Computed values

We ran ωB97X-D3(BJ) on gaseous AgCl⁻ (doublet, anion of: silver monochloride) and found that its zero-point energy is 0.014 eV and its harmonic frequency ω_e is 223 cm-1.
When a surface O atom (bonded to H and 2 Hf; 0.1 Å above the adsorbate-free surface's top heavy atom) beside reacted acetic acid (split into C2H3O2 (on Hf) and H (on O)) on clean monoclinic HfO₂(1̄11) slab (0.76 nm⁻² coverage) is calculated with r²SCAN+rVV10 (remark: other products may be lower), the d_O-H is 0.96 Å, the smallest bond length d(O–Hf) is 2.16 Å and the maximum bond distance r_max(O–Hf) is 2.20 Å.
We ran scalar-relativistic r²SCAN on an isolated Ga⁰–Sr⁰ atom pair (lowest state found, repulsive part of V(R), classical collision of moving Ga with stationary Sr, lab-frame projectile energy) (remark: not checked against measurements) and found that its nuclear contribution to the stopping cross section at 180 eV is 381 eV Å², its nuclear contribution to the stopping cross section at 539 eV is 685 eV Å², its nuclear contribution to the stopping cross section at 1796 eV is 1250 eV Å² and its nuclear contribution to the stopping cross section at 5387 eV is 1980 eV Å².
When an isolated pair of neutral K and Y atoms (lowest electronic state found, spin-unrestricted) is calculated with scalar-relativistic r²SCAN, the spin-squared expectation value ⟨S²⟩ at 2 Å is 2.03, the spin-squared expectation value ⟨S²⟩ at 2.2 Å is 2.04, the spin-squared expectation value ⟨S²⟩ at 2.4 Å is 2.07, the spin-squared expectation value ⟨S²⟩ at 2.6 Å is 2.11, the spin-squared expectation value ⟨S²⟩ at 2.8 Å is 2.15 and the spin-squared expectation value ⟨S²⟩ at 3 Å is 2.18.